DFT results

At the r²SCAN level, NbZr3Si4 (Pmmm) shows a density ρ of 5.553 g cm⁻³, an average nearest-neighbor distance ⟨d_NN⟩ of 2.679 Å, an a of 3.701 Å, a b-axis lattice constant of 3.801 Å, a c lattice constant of 10.18 Å and a mean distance d_avg of the 12 nearest atoms from the Zr site of 3.047 Å.

At the GGA-PBE level, In2NSb (P3m1) shows a density ρ of 6.113 g cm⁻³, an average nearest-neighbor distance ⟨d_NN⟩ of 2.374 Å, an a of 3.973 Å, a c lattice constant of 7.260 Å and a mean distance d_avg of the 4 nearest atoms from the Sb site of 2.846 Å.